- Co2PdTi2 (P4/mbm, No. 127), (101) slab, 7.9-Å-thick slab: DFT-r2SCAN average nearest-neighbor distance ⟨dNN⟩ 2.392 Å, vertical distance between the film's topmost and bottommost nuclei 7.228 Å, minimum distance between any two atoms 2.231 Å
- HfS6Se2Zr3 (Cm, No. 8), Bi_Se center (site 1 of 2), dopant: Bi, 12.5%: r²SCAN+D3(BJ) (remark: doubtful: the moment doesn't fit the electron count, so bands are partly filled on this k-mesh) cell spin magnetic moment 0.667 μB, maximum site-projected spin moment 0.226 μB
- AsIn2P (Cm, No. 8), (010) slab, 8.5-Å-thick slab: DFT-HSE06 calculated E_gap 1.7 eV
- Ga2In3Sb5 (F222, No. 22): B3LYP calculated largest Eg near the Fermi energy 0.347 eV, calculated gap between the highest occupied and lowest unoccupied levels 0.347 eV